Simulation summary

fcc Cu asymmetric 52.2° Σ75 GB (3 -4 0)/(2 -11 10) with O segregation, lowest arrangement found, 4.17 solute atoms per nm² / DFT-r2SCAN (remark: not checked against measurements; the solute changed the boundary's structure) / mean E_seg per solute from the lowest-energy site in bulk Cu, negative if bound -1.32 eV